Calculated properties

Crystal	Symmetry	System	Functional	Result
AgCuAl₂Te₄	I4̄, No. 82	-	HSE06+D3	calculated VBM–CBM gap 2.33 eV
ScMoGe	P6̄2m, No. 189	(112̄1) face	r²SCAN	surface energy γ 1.69 J m⁻²
InGa3S5	R32	-	HSE	calculated min. direct gap 1.96 eV; calculated energy gap including spin-orbit interaction 1.79 eV
CoNi	Pmma	(111) surface	r²SCAN	surface energy γ 2.52 J m⁻²
Sr₂MnGe₃(PO₄)₆	P1̄, No. 2	compare: mixture	GGA-PBEsol	PBEsol equilibrium volume 12.12 Å^3/atom; PBEsol formation energy -2.254 eV atom⁻¹; largest magnetic moment on any atom in GGA-PBEsol 4.11 μ_B
HfAl₈C₇	R3m, No. 160	neutral point defect V_Al, Al-rich	r²SCAN	E_f -0.59 eV
CuMg₂₃Mo₇ReN₃₂	P1, No. 1	-	an optimally tuned hybrid with spin-orbit coupling	calculated VBM–CBM gap 2.74 eV
Bi₃FeO₇	P2₁, No. 4	-	r²SCAN+U+rVV10	formation energy per atom -1.30 eV atom⁻¹